Q: What does DFT (PBEsol) give for the band of the N-C stretch of CH2 bonded to C and N (mixed with the rock of CH3 bonded to C; the higher in wavenumber of 2 such; one mode per cell) at the reacting site after the step Si-H* + Hf(NEt2)4 → Si-Hf(NEt2)3* + HNEt2 on H/Si(100)-(2×1) at 1 ML coverage (one H on each dimerized Si) (supercell cross-section 1.2 nm²) (remark: the product may have lower forms)?
A: The harmonic normal-mode frequency is 1193 cm-1.

Task: estimate the r²SCAN+rVV10 result for the band of the symmetric N-C stretch of CH3 bonded to N (3 modes per cell) at the reacting site after the step O-SiMe3* + Sn(NMe2)4 → O-Sn(NMe2)3* + SiMe3(NMe2) (earlier: SiMe3(NMe2) binds at O-H and loses NMe2 as HNMe2) on α-cristobalite SiO2(101) with 4.9 single silanols per nm² (1.6 nm² cell) (remark: such values missed their lab check in r2SCAN+rVV10; the product may have lower forms).
Answer: intensity-weighted centroid of the harmonic frequencies 939 cm-1 and ω_harm (D in place of H) 801 cm-1

Task: estimate the HSE06-D3(BJ) result for the band of the rock of CH3 bonded to Si (mixed with the antisymmetric Si-C stretch of CH3 bonded to Si; the 3rd highest in wavenumber of 3 such; one mode per cell) at the reacting site after the step N-H* + SiMe3Cl → N-SiMe2Cl* + CH4 on β-Si₃N₄(0001) with 6.0 NH₂/nm² and 6.0 NH/nm² (supercell cross-section 1.5 nm²) (remark: such values missed their lab check in r2SCAN+rVV10; the product may have lower forms).
Answer: harmonic normal-mode frequency 702 cm-1

Q: What does r²SCAN+rVV10 give for a gain peak (mostly the O-H stretch of hydrogen-bonded OH bonded to Ga and In) in the infrared difference spectrum (after less before, reacting groups only, field normal to the surface, 20 cm-1 line width) of the step O-H* + TiCl4 → O-TiCl3* + HCl on amorphous InGaZnO₄ surface with 6.9 OH groups per nm² (supercell cross-section 1.2 nm²) (remark: such values missed their lab check in r2SCAN+rVV10; one small patch, and a learned potential made the glass; the product may have lower forms)?
A: The harmonic normal-mode frequency is 3585 cm-1.